First-principles data

r²SCAN+U run on CsMgCrF6 (space group P312) finished: electron density of states mass = 13 m_e, effective density of conduction states at 300 K = 1.2e+21 per cm³, distance to the next conduction band of its spin = 0.03 eV, distance to the conduction bottom of the other spin = 0.91 eV, hole density of states mass = 23 m_e, effective density of valence states at 300 K = 2.8e+21 per cm³
r²SCAN+U run on GaCr(BO3)2 (space group R-3) finished: electron density of states mass = 15 m_e, effective density of conduction states at 300 K = 1.5e+21 per cm³, distance to the next conduction band of its spin = 0.01 eV, distance to the conduction bottom of the other spin = 0.58 eV, hole mass = 3.3 m_e, hole density of states mass = 7.9 m_e
r²SCAN+rVV10 run on C9H14GdN3O10 (space group P-1) finished: electron density of states mass = 18 m_e, effective density of conduction states at 300 K = 1.9e+21 per cm³, distance to the next conduction band of its spin = 0.00 eV, distance to the conduction bottom of the other spin = 0.37 eV, hole mass = 15 m_e, hole density of states mass = 9.4 m_e
r2SCAN run on double perovskite Ba2MgTeO6 finished: electron density of states mass = 0.37 m_e, effective density of conduction states at 300 K = 5.8e+18 per cm³, distance to the next conduction band = 2.77 eV, hole mass = 2.1 m_e, hole density of states mass = 7.0 m_e, effective density of valence states at 300 K = 4.7e+20 per cm³
r²SCAN+rVV10 run on CaPbMgCl6 (space group P-31c) finished: electron density of states mass = 2.2 m_e, effective density of conduction states at 300 K = 8.4e+19 per cm³, distance to the next conduction band = 0.00 eV, hole mass = 0.94 m_e, hole density of states mass = 0.89 m_e, effective density of valence states at 300 K = 2.1e+19 per cm³
r²SCAN+rVV10 run on C16H10N4O8Zn2 (space group P21/c) finished: electron density of states mass = 11 m_e, effective density of conduction states at 300 K = 8.5e+20 per cm³, distance to the next conduction band = 0.00 eV, hole mass = 3.7 m_e, hole density of states mass = 3.9 m_e, effective density of valence states at 300 K = 1.9e+20 per cm³
r2SCAN run on iron pyrite (FeS2) finished: electron density of states mass = 0.44 m_e, effective density of conduction states at 300 K = 7.4e+18 per cm³, distance to the next conduction band = 0.99 eV, hole mass = 8.2 m_e, hole density of states mass = 24 m_e, effective density of valence states at 300 K = 2.9e+21 per cm³
r2SCAN run on BaZn2V2O8 (space group R-3) finished: electron density of states mass = 17 m_e, effective density of conduction states at 300 K = 1.7e+21 per cm³, distance to the next conduction band = 0.02 eV, hole mass = 2.8 m_e, hole density of states mass = 7.4 m_e, effective density of valence states at 300 K = 5e+20 per cm³
r²SCAN+rVV10 run on CuIn5Se8 (space group P-42m) finished: electron density of states mass = 0.12 m_e, effective density of conduction states at 300 K = 1e+18 per cm³, distance to the next conduction band = 1.13 eV, hole mass = 1.6 m_e, hole density of states mass = 6.8 m_e, effective density of valence states at 300 K = 4.5e+20 per cm³
r2SCAN run on Mg2AsN3 (space group Cmc21) finished: electron density of states mass = 0.30 m_e, effective density of conduction states at 300 K = 4e+18 per cm³, distance to the next conduction band = 1.69 eV, hole mass = 1.4 m_e, hole density of states mass = 3.0 m_e, effective density of valence states at 300 K = 1.3e+20 per cm³
r²SCAN+rVV10 run on NaAgUSe3 (space group Cmcm) finished: electron density of states mass = 14 m_e, effective density of conduction states at 300 K = 1.3e+21 per cm³, distance to the next conduction band of its spin = 0.00 eV, hole mass = 2.4 m_e, hole density of states mass = 2.2 m_e, effective density of valence states at 300 K = 8.3e+19 per cm³
r²SCAN+rVV10 run on CH3O3 (space group P21/c) finished: electron density of states mass = 5.5 m_e, effective density of conduction states at 300 K = 3.2e+20 per cm³, distance to the next conduction band = 0.00 eV, hole mass = 3.9 m_e, hole density of states mass = 8.5 m_e, effective density of valence states at 300 K = 6.2e+20 per cm³
r²SCAN+rVV10 run on Cs2Li2ThSe4 (space group C2/m) finished: electron density of states mass = 1.5 m_e, effective density of conduction states at 300 K = 4.7e+19 per cm³, distance to the next conduction band = 0.88 eV, hole mass = 1.5 m_e, hole density of states mass = 1.5 m_e, effective density of valence states at 300 K = 4.7e+19 per cm³
r2SCAN run on K2GeS6O21 (space group P-3) finished: electron density of states mass = 2.3 m_e, effective density of conduction states at 300 K = 8.7e+19 per cm³, distance to the next conduction band = 0.04 eV, hole mass = 16 m_e, hole density of states mass = 12 m_e, effective density of valence states at 300 K = 9.8e+20 per cm³
r²SCAN+rVV10 run on CaAsSe3 (space group P21/c) finished: electron density of states mass = 2.2 m_e, effective density of conduction states at 300 K = 8.3e+19 per cm³, distance to the next conduction band = 0.11 eV, hole mass = 1.7 m_e, hole density of states mass = 3.2 m_e, effective density of valence states at 300 K = 1.4e+20 per cm³
r²SCAN+U+rVV10 run on Rb2WCl6 (space group C2/m) finished: electron density of states mass = 4.4 m_e, effective density of conduction states at 300 K = 2.3e+20 per cm³, distance to the next conduction band of its spin = 0.91 eV, hole mass = 4.7 m_e, hole density of states mass = 4.3 m_e, effective density of valence states at 300 K = 2.3e+20 per cm³
r2SCAN run on SnSbO4 (space group Cmmm) finished: electron density of states mass = 0.70 m_e, effective density of conduction states at 300 K = 1.5e+19 per cm³, distance to the next conduction band = 1.91 eV, hole mass = 0.61 m_e, hole density of states mass = 2.1 m_e, effective density of valence states at 300 K = 7.8e+19 per cm³
r²SCAN+U+rVV10 run on K2TlCrBr6 (space group P21/c) finished: electron density of states mass = 9.6 m_e, effective density of conduction states at 300 K = 7.5e+20 per cm³, distance to the next conduction band of its spin = 0.00 eV, hole mass = 3.0 m_e, hole density of states mass = 6.0 m_e, effective density of valence states at 300 K = 3.7e+20 per cm³
r²SCAN+rVV10 run on SrGa2Se4 (space group I422) finished: electron density of states mass = 0.34 m_e, effective density of conduction states at 300 K = 4.9e+18 per cm³, distance to the next conduction band = 2.05 eV, hole mass = 0.81 m_e, hole density of states mass = 2.5 m_e, effective density of valence states at 300 K = 1e+20 per cm³
r²SCAN+U run on GdV2O4 (space group C2) finished: electron density of states mass = 9.4 m_e, effective density of conduction states at 300 K = 7.2e+20 per cm³, distance to the next conduction band of its spin = 0.01 eV, hole mass = 10 m_e, hole density of states mass = 13 m_e, effective density of valence states at 300 K = 1.2e+21 per cm³
r2SCAN run on CuCoPtS4 (space group Imma) finished: electron density of states mass = 1.4 m_e, effective density of conduction states at 300 K = 4.3e+19 per cm³, distance to the next conduction band = 0.00 eV, hole mass = 2.6 m_e, hole density of states mass = 3.4 m_e, effective density of valence states at 300 K = 1.6e+20 per cm³
r2SCAN run on KPt3AlO8 (space group Cm) finished: electron density of states mass = 6.9 m_e, effective density of conduction states at 300 K = 4.6e+20 per cm³, distance to the next conduction band = 0.18 eV, hole mass = 3.3 m_e, hole density of states mass = 4.4 m_e, effective density of valence states at 300 K = 2.3e+20 per cm³
r²SCAN+rVV10 run on HgScBr3 (space group R-3) finished: electron density of states mass = 9.1 m_e, effective density of conduction states at 300 K = 6.9e+20 per cm³, distance to the next conduction band = 0.01 eV, hole mass = 0.93 m_e, hole density of states mass = 1.3 m_e, effective density of valence states at 300 K = 3.9e+19 per cm³
r2SCAN run on EuBi2O4Br (space group P4/mmm) finished: electron density of states mass = 11 m_e, effective density of conduction states at 300 K = 8.8e+20 per cm³, distance to the next conduction band of its spin = 0.85 eV, hole mass = 5.6 m_e, hole density of states mass = 5.7 m_e, effective density of valence states at 300 K = 3.4e+20 per cm³
r²SCAN+rVV10 run on C20H32Cl2CuN4O12 (space group P-1) finished: electron density of states mass = 12 m_e, effective density of conduction states at 300 K = 1e+21 per cm³, distance to the next conduction band of its spin = 0.36 eV, distance to the conduction bottom of the other spin = 0.36 eV, hole mass = 22 m_e, hole density of states mass = 7.5 m_e
r²SCAN+rVV10 run on Au2HfTe3 (space group C2/m) finished: electron density of states mass = 1.7 m_e, effective density of conduction states at 300 K = 5.7e+19 per cm³, distance to the next conduction band = 0.17 eV, hole mass = 0.46 m_e, hole density of states mass = 0.80 m_e, effective density of valence states at 300 K = 1.8e+19 per cm³
r2SCAN run on Sr2Al3O6F (space group P-1) finished: electron density of states mass = 0.45 m_e, effective density of conduction states at 300 K = 7.5e+18 per cm³, distance to the next conduction band = 1.20 eV, hole mass = 28 m_e, hole density of states mass = 12 m_e, effective density of valence states at 300 K = 1.1e+21 per cm³
r2SCAN run on Cr2OSe (space group P21/m) finished: electron density of states mass = 4.0 m_e, effective density of conduction states at 300 K = 2e+20 per cm³, distance to the next conduction band of its spin = 0.22 eV, hole mass = 1.6 m_e, hole density of states mass = 3.3 m_e, effective density of valence states at 300 K = 1.5e+20 per cm³
r2SCAN run on Rb2CdNp3O12 (space group C2/c) finished: electron density of states mass = 26 m_e, effective density of conduction states at 300 K = 3.3e+21 per cm³, distance to the next conduction band of its spin = 0.00 eV, distance to the conduction bottom of the other spin = 0.01 eV, hole density of states mass = 23 m_e, effective density of valence states at 300 K = 2.7e+21 per cm³
r²SCAN+rVV10 run on CaAg2SiSe4 (space group I222) finished: electron density of states mass = 0.24 m_e, effective density of conduction states at 300 K = 3e+18 per cm³, distance to the next conduction band = 1.12 eV, hole mass = 0.33 m_e, hole density of states mass = 0.38 m_e, effective density of valence states at 300 K = 5.9e+18 per cm³
r²SCAN+U run on NaLa2WO6 (space group P21/c) finished: electron density of states mass = 8.9 m_e, effective density of conduction states at 300 K = 6.7e+20 per cm³, distance to the next conduction band of its spin = 0.06 eV, hole mass = 41 m_e, hole density of states mass = 20 m_e, effective density of valence states at 300 K = 2.2e+21 per cm³
r2SCAN run on Sr4OF6 (space group P42/nmc) finished: electron density of states mass = 0.56 m_e, effective density of conduction states at 300 K = 1e+19 per cm³, distance to the next conduction band = 1.04 eV, hole density of states mass = 42 m_e, effective density of valence states at 300 K = 6.9e+21 per cm³, distance to the next valence band = 0.00 eV